1. α-SnO (P4/nmm): DFT (LDA) (remark: without LO-TO splitting) highest optical phonon frequency at Γ 473 1/cm
2. indium gallium aluminum phosphide (InGaAlP<sub>3</sub>) (P3m1, trigonal), -2% biaxial strain in the (0001) plane: GFN1-xTB (tight binding) energy relative to the unstrained structure 8.582 meV atom⁻¹, mean in-plane normal stress in the tension-positive convention -3.029 GPa
3. Al4Sb3P (P-43m): MACE-MPA-0 (machine-learned potential) empirically estimated Vickers hardness 4.352 GPa, longitudinal sound velocity v<sub>l</sub> (polycrystalline) 5.008 km s⁻¹, aggregate shear-wave velocity V<sub>S</sub> 2.736 km s⁻¹, θ<sub>D</sub> from the mean sound velocity 302.1 K
4. Pb2HfTiO6 (P4mm), +1% biaxial strain in the (001) plane: SCAN atomic volume 13 Å3/atom
5. gallium aluminum arsenide (GaAl<sub>4</sub>As<sub>5</sub>) (R3m, rhombohedral): DFT (PBEsol) orientationally averaged effective hole mass (harmonic average) 0.193 m₀
6. Ge<sub>2</sub>PbSi (P-4m2, tetragonal), +1% uniaxial strain along [110]: DFT (PBEsol) (remark: doubtful) electronic density of states near the Fermi level (within about 0.2 eV) 0.098 states/eV per atom
7. GeSi7 (Amm2), -0.5% uniaxial strain along [001]: GFN1-xTB (tight binding) (remark: without LO-TO splitting) highest optical phonon frequency at Γ 444 1/cm
8. Ge<sub>3</sub>Hf<sub>2</sub>O<sub>9</sub>Sn (P3m1, trigonal): DFT (PBEsol) ΔE<sub>f</sub> -2.2 eV per atom